DFT results

formula; space group; system; functional; result
NaCl-type silver(I) chloride; -; neutral lithium interstitial defect, in the silver-rich limit, using a cell of 32 atoms; PBEsol; formation energy -1.01 eV
monoclinic Sb4SeTe5; C2/m, No. 12; (010) face, 4.2-Å-thick slab; PBE; ionization potential 4.53 eV